Computed values

crystal & space group & case & method & angle of the motion from the c axis (for the defect's Si) [degrees] \\
\hline
CuAu-I ordered InGaAs2 & P-4m2 & Be on Ga's site next to Si on In's site, In and Ga in alternate (001) planes (the real alloy is mostly random), charge 0, C1 symmetry, local vibrational mode: the 6th highest of 6 & DFT (r2SCAN) & 87 \\